DFT results

reaction Ni(iPr-dad)2(g) + 6 N2H4(g) → Ni(s) + 16 HCN(g) + 20 H2(g), iPr-dad: 1,4-diisopropyl-1,4-diazabutadiene by RPBE//rev-vdW-DF2 (remark: this method missed its lab check, putting depositions too far uphill) => electronic reaction energy 19.63 eV, reaction free energy with each gas at 1 bar (200 °C) -5.51 eV, reaction free energy with each gas at 1 bar (300 °C) -9.60 eV, reaction free energy with each gas at 1 bar (400 °C) -13.75 eV
the reaction Cu(hfac)2(g) + HCOOH(g) → Cu(s) + 2 Hhfac(g) + CO2(g), Hhfac: hexafluoroacetylacetone (enol), hfac: hexafluoroacetylacetonate by rev-vdW-DF2 (remark: this method missed its lab check, putting depositions too far uphill) => electronic reaction energy -1.04 eV, reaction free energy with each gas at 1 bar (200 °C) -1.88 eV, reaction free energy with each gas at 1 bar (300 °C) -2.05 eV, reaction free energy with each gas at 1 bar (400 °C) -2.21 eV
the reaction Mo((CH3)3CN)2(N(CH3)2)2(g) + Si2H6(g) → MoSi2(s) + 2 (CH3)3CNH2(g) + 2 CH3NCH2(g) + 2 H2(g) by rev-vdW-DF2 (remark: this method missed its lab check, putting depositions too far uphill) => electronic reaction energy -1.03 eV, reaction free energy with each gas at 1 bar (200 °C) -3.52 eV, reaction free energy with each gas at 1 bar (300 °C) -4.02 eV, reaction free energy with each gas at 1 bar (400 °C) -4.53 eV